Calculated properties

W2MoC2Si (Amm2) was studied in DFT (r2SCAN), where its formation energy from the elements equals -0.03 eV atom⁻¹. Li₄SSe (R3̄m) was studied in PET-OMAD-S+D3(BJ) (machine-learned potential), where its single-crystal elastic constant C44 equals 30.01 GPa, its Poisson's ratio from the Hill-averaged bulk and shear moduli equals 0.197, its longitudinal sound speed in the polycrystalline material equals 5.729 km/s, its shear sound speed (polycrystalline) equals 3.519 km/s and its elastic Debye temperature θD equals 466.2 K. CdMg₃S₂Te₃Zn (Cm) (-0.8% equibiaxial strain in (001)) was studied in PBEsol+D3, where its calculated E_gap equals 1.29 eV. KRbSe (P4₂/mmc) was studied in DFT (r2SCAN), where its volume equals 40.8 Å³/atom. Within hybrid DFT (HSE06), Al₂LaPtZn (I4mm) is found to have a formation energy from the elements of -0.88 eV atom⁻¹. B5N4As (I-4) was studied in HSE12s, where its calculated E_gap equals 4.25 eV. CsKPdI3Cl (Pm) was studied in DFT-PBEsol, where its bulk modulus B equals 10 GPa. LaTaC2 (R-3m) was studied in PET-OMat-S (machine-learned potential), where its single-crystal elastic constant C44 equals 119.8 GPa, its Poisson's ratio from the Hill-averaged bulk and shear moduli equals 0.241, its longitudinal sound speed in the polycrystalline material equals 5.765 km/s, its shear sound speed (polycrystalline) equals 3.369 km/s and its elastic Debye temperature θD equals 454.7 K. Within DFT-PBEsol, AuMgZnZr (F4̄3m) is found to have a lowest q = 0 optical phonon frequency ν_opt (minus sign if imaginary) of 102.8 1/cm. AlGa₂InN₂P₂ (Pm) was studied in r²SCAN+rVV10+SOC, where its volume equals 16.3 Å³/atom. Within TASK, AlGa₂InSb₄ (Amm2) (remark: doubtful) is found to have a conduction-band effective mass of 0.07 mₑ. Within r²SCAN+D3(BJ), CNbSe₂Ta (C2/m) is found to have a volume of 17.3 Å³/atom.